ThHfTa₂N₆ [Pmc2₁], (010) face by r2SCAN meta-GGA => IP 5.2 eV
Al₃Si₁₁C₁₀N₄ [P4̄m2] by DFT (PBEsol) => E_form -0.5 eV/atom
LuSi [Pnma] by r2SCAN meta-GGA => computed bandgap 0.0 eV; vs observed: LuSi (Cmcm): band gap = 0 eV (metallic, no gap)
Li₄Sr₂CaSi₂N₆ [Cm] by r2SCAN meta-GGA => modulus of rigidity 53 GPa, Young's modulus (Y) 129 GPa
BiSbO3 [Pna21], (001) surface by r2SCAN meta-GGA (remark: may be polar) => γ_surf 0.3 J/m²
ScHf₂N₂S₂ [R3̄m] by r2SCAN meta-GGA => compression modulus 135 GPa
RbLa₄InTe₄ [P2/m], compare: mixture by BEEF-vdW against the same mixture relaxed again => BEEF-vdW energy relative to the mixture of competing phases 44 meV per atom
Na₂BiNbO₆ [P2₁/c] by r2SCAN meta-GGA => volume per atom 12 Å3/atom
Ti₃O₅ (trititanium pentoxide) [C2/m] by HSE06 hybrid DFT => max. atomic moment 0.59 Bohr magnetons, volume magnetization μ_0M 0.00 T
CrSiF₆ [P1̄], (001) face by r2SCAN+U+rVV10 => γ_surf 0.3 J/m²
Cs2Sc9Te12 [P-31m] by r2SCAN meta-GGA => γ (most stable face and termination) 0.21 J/m²
BaTiN₂ [Cmce] by r2SCAN meta-GGA => net magnetization 0.0 μB per atom